compound	symmetry	case	functional	remark	result
HfZrO4	Pc	W on Hf's site next to a vacancy of Hf, polar orthorhombic phase, Hf and Zr in alternate (001) planes, charge -3, spin 1/2, about C1 symmetry, nucleus: Zr with 7 O at 2.03 to 2.26 Å, 3.42 Å from the atom with the most spin	r²SCAN on HSE06 geometries	not checked against measurements; the sign means little, as η is near 1	quadrupole coupling eQVzz/h of ⁹¹Zr -22.1 MHz
monoclinic ZrO2	P21/c	F on O's site next to interstitial F, charge +1, spin 1/2, on the O site with 3 Zr at a mean 2.09 Å, about C1 symmetry, nucleus: Zr with 7 O at 2.05 to 2.27 Å, 3.53 Å from the atom with the most spin	PBEsol on HSE06 geometries	-	quadrupole coupling eQVzz/h of ⁹¹Zr -19.3 MHz; net spin on the atom (in its Voronoi cell) -0.001 electrons